| Compound | System | Method | Remark | Defect-induced initial-state Zn 2p CLS of a single atom at 1.7 Å from the centre of the defect [eV] | Defect-induced initial-state Zn 2p CLS of a single atom at 2.1 Å from the centre of the defect [eV] | Defect-induced initial-state O 1s CLS of a single atom at 2.5 Å from the centre of the defect [eV] | Defect-induced initial-state O 1s binding-energy shift for one atom 2.9 Å from the defect center (3rd highest value among 3 site types at that distance) [eV] | Initial-state O 1s chemical shift caused by the defect, mean over 2 atoms at d = 2.9 Å from the defect's centre, the 2nd highest of 3 groups there [eV] | Defect-induced initial-state O 1s binding-energy shift for one atom 2.9 Å from the defect center (highest value among 3 site types at that distance) [eV] |
|---|---|---|---|---|---|---|---|---|---|
| simulation model 2 of a non-crystalline SiO₂ layer over non-crystalline InGaZnO₄ | O vacancy with added 2 Cl (charge 0; 1.9 Å into the amorphous InGaZnO4 from the interface; nearest its centre are Cl at 1.4 Å, Zn at 1.7 Å and Zn at 2.1 Å) in a stack | PBEsol on HSE06 geometries | atoms' shifts narrowly missed their lab check; one small model of the interface; includes a wider rearrangement of the stack | 0.58 | 0.60 | 0.18 | -0.55 | -0.09 | 0.07 |